## GeSi7 (R3, rhombohedral), neutral antisite Si on the Ge sublattice, in the silicon-rich limit, using a cell of 32 atoms
MS2 results
remark: doubtful: it includes the strain energy of another functional's geometry
ΔE_f: 1.39 eV

## LuScTa2O8 (P2, monoclinic), neutral Ta interstitial, vs. pure elements, 24 atoms/cell
MACE-MPA-0 (machine-learned potential) results
ΔE_f: 5.29 eV

## Zr2S2SeTe (P3m1), neutral Se-on-Te antisite, 24-atom cell, from the pure elements
PBE+D3(BJ) results
ΔE_f: -0.69 eV

## InGaAl4As6 (P2, monoclinic), neutral In interstitial, vs. pure elements, 24 atoms/cell
PET-OMat-S (machine-learned potential) results
ΔE_f: 2.68 eV